Simulation summary

With r²SCAN, we obtain for an In atom (neighbours O at 2.02, 2.03, 2.09 and 2.11 Å; nearest metal Zn at 2.97 Å; 2.18 Å from the defect) at an O vacancy (charge +2; the missing O was bonded to 2 In and 1 Zn; nearest metals In at 2.2 Å, Zn at 2.3 Å, In at 2.4 Å, Ga at 3.2 Å and In at 3.5 Å) in low-density amorphous structure of InGaZnO4 at 4.75 grams per cubic centimetre (remark: not checked against measurements; a learned potential made the glass; includes a lasting rearrangement of the glass; without the cell's charged background, about 0.2 eV higher per unit of positive charge; with the core hole its sign may differ) an initial-state In 1s core-level binding energy shift relative to the In average in the defect-free film of 0.61 eV and an initial-state In 1s core-level shift (CLS) from the same atom's binding energy in the pristine structure of 0.80 eV.